{"compound": "trigonal Al9 Cu1 Rh2", "space_group": "P-3m1, trigonal", "method": "PET-OMat-S (machine-learned potential)", "ΔHf [eV atom⁻¹]": -0.3}
{"compound": "CuSn2GaO4", "space_group": "C2/m", "method": "DFT (PBEsol)", "ΔHf [eV atom⁻¹]": -1.3}
{"compound": "trigonal Mo4 Nb1 Ta1", "space_group": "P-3m1, trigonal", "method": "DFT (PBEsol)", "ΔHf [eV atom⁻¹]": -0.1}
{"compound": "hexagonal Al1 Cu1 Zr1", "space_group": "P-6m2, hexagonal", "method": "rev-vdW-DF2", "ΔHf [eV atom⁻¹]": -0.4}
{"compound": "tetragonal Nb3 Zn2", "space_group": "I4/mmm, tetragonal", "method": "optB88-vdW", "ΔHf [eV atom⁻¹]": 0.1}
{"compound": "cubic Cu4 Mg1 Y1", "space_group": "F-43m, cubic", "method": "MACE-MPA-0 (machine-learned potential)", "ΔHf [eV atom⁻¹]": -0.2}
{"compound": "Tl3In5S4", "space_group": "P3m1", "method": "DFT (PBEsol)", "ΔHf [eV atom⁻¹]": -0.3}
{"compound": "BaTiMnAs2O", "space_group": "Pmmm", "method": "DFT (PBEsol)", "ΔHf [eV atom⁻¹]": -1.3}